DFT results

Ir3NiLa2Ge4 (space group P-4m2) was studied in r2SCAN, where its mean net atomic charge of La from Bader analysis equals 1.62 e, its mean net atomic charge of Ni from Bader analysis equals -0.11 e, its mean net atomic charge of Ir from Bader analysis equals -1.23 e and its mean net atomic charge of Ge from Bader analysis equals 0.14 e.

Within r2SCAN, Eu3B2O6F3 (space group C2/c) is found to have a cell volume per atom of 11.8 A^3/atom.

Cu2MgSiSeS3 (space group Cm) was studied in r2SCAN, where its size of the Mg NMR quadrupolar coupling C_Q equals 6.28 MHz, its highest-frequency Mg NQR line equals 1.87 MHz, its V_zz at the Si nucleus equals 0.111 ×10²¹ V/m², its η_Q(Si) equals 0.42, its V_zz at the Se nucleus equals 24.8 ×10²¹ V/m² and its η_Q(Se) equals 0.05.

Within r2SCAN, Al3AgSc2 (space group Fmmm) is found to have a ρλ product along the least favorable axis of 16.0 ×10⁻¹⁶ Ω m² and a transport spin polarisation of -4 %.

Within r2SCAN+rVV10, La4GeSb2 (space group I-42d) is found to have a size of the Ge NMR quadrupolar coupling C_Q of 25.6 MHz, a highest-frequency Ge NQR line of 4.27 MHz, a V_zz at the Sb nucleus of 6.48 ×10²¹ V/m², a η_Q(Sb) of 0.91, a size of the Sb NMR quadrupolar coupling C_Q of 85.0 MHz and a highest-frequency Sb NQR line of 22.8 MHz.

WK3F8 (space group Cmc2_1) was studied in r2SCAN+U, where its magnitude of m_s(W) with SOC equals 0.48 μ_B and its net μ_spin (SOC) equals 0.99 μB per formula unit.

Fe2GeS4 (space group Pnma) was studied in r2SCAN, where its effective mass of electrons equals 1.10 m0.

Within r2SCAN+rVV10, Mn3Si2Te6 (space group P-31c) is found to have an effective mass of electrons of 0.75 m0.

Within r2SCAN+U+rVV10, KVI4 (space group P-1) is found to have a magnitude of m_s(V) with SOC of 2.08 μ_B.

Sr4Al6CrO16 (space group I-4m2) was studied in r2SCAN, where its electron effective mass in the ab plane equals 11 m0 and its electron effective mass m_e* along the c direction equals 9.5 m0.

LiMoFeAl (space group F-43m) was studied in r2SCAN, where its mean net atomic charge of Li from Bader analysis equals 0.81 e, its mean net atomic charge of Mo from Bader analysis equals -0.09 e, its mean net atomic charge of Fe from Bader analysis equals -2.12 e and its mean net atomic charge of Al from Bader analysis equals 1.40 e.

Within r2SCAN, Rh6WV (space group P-6m2) is found to have an intensity reflection coefficient at 450 nm of 71 %, an intensity reflection coefficient at 550 nm of 70 %, an intensity reflection coefficient at 633 nm of 67 % and an intensity reflection coefficient at 650 nm of 66 %.

Within r2SCAN, Ga4Rh2Y3 (space group C2/m) is found to have a stiffness coefficient c46 of -4.9 GPa.

Within r2SCAN, La3Ga2Al4 (space group C2/m) is found to have a NN Ga–Al separation of 2.52 Å and a NN La–Al separation of 3.36 Å.

Within r2SCAN, Al2GaAs3 (space group Cc) is found to have a stiffness coefficient c11 of 144 GPa, a stiffness coefficient c12 of 44.8 GPa, a stiffness coefficient c13 of 35.6 GPa, a stiffness coefficient c22 of 144 GPa, a stiffness coefficient c23 of 35.8 GPa and a stiffness coefficient c33 of 153 GPa.

K3TmV2O8 (space group P-3m1) was studied in r2SCAN shifted to the HSE06 gap, where its refractive index for 589 nm light polarised normal to the c axis equals 1.84 and its c-axis refractive index at 589 nm equals 1.92.